Computed values

formula	space group	method	remark	cell volume per atom [Å³ per atom]
Ti3Ag4	#139	MACE-MPA-0 (machine-learned potential)	doubtful: it relaxed to a cell whose proportions differ from the given one's by over 8%	17.4
RuNi3Al4	#123	r2SCAN+rVV10	-	12.1
Ti2OsRu3Si2	#224	DFT (PBEsol)	-	13.2
Ge10SnSi3C2	Cm	PET-MAD-S 1.6 (machine-learned potential)	-	19.7
TiMo3W2PtAl	#6	r2SCAN-L	-	15.6
RbLiPdF6	#149	HSE06 hybrid DFT	-	16.6
Ag2CdSnTe4	#42	SevenNet-l3i5 (machine-learned potential)	-	35.0
Li3Ge	#71	DFT-LDA	-	14.1
ZrRu2Si2	#139	DFT (PBEsol)	-	15.3
Zr3Ni	#63	EAM (force field)	doubtful: it relaxed to a cell whose proportions differ from the given one's by over 8%	19.3
Ba2SrSTeSe	#6	SevenNet-0 (machine-learned potential)	-	36.2
RuRhNi2	#119	DFT (PBEsol)	-	11.9